First-principles data

PBEsol ΔSCF on r2SCAN+rVV10 geometries run on bare, unpassivated (100) MgO, O atom (bonded to C and Si, and to Mg of the surface; one of 4 alike) of intact adsorbed Si(OEt)4, adsorption density 0.71 nm⁻² (remark: not checked against measurements) finished: binding-energy shift ΔE_b of the O 1s photoelectron line from that of O bound to C and Si in gaseous tetraethyl orthosilicate (TEOS) = -1.13 eV
r2SCAN+rVV10 run on 2×1-reconstructed Ge(100) with OH and H sharing each dimer and no alternation of the OH side along the row, reaction O-H* + ZrCp(NMe2)3 → O-Zr(C5H5)(NMe2)2* + HNMe2 (first ligand exchange), surface cell area 1.28 nm² (remark: not checked against measurements) finished: adsorption energy prior to reaction, negative for binding = -1.06 eV, energy of reaction between isolated reactants and isolated products = -1.52 eV, reaction energy at the most stable site found, from separated reactants to separated products = -1.65 eV, energy change from separated reactants to products still adsorbed on the surface = -2.34 eV, energy cost of desorbing the gaseous product from the surface = 0.82 eV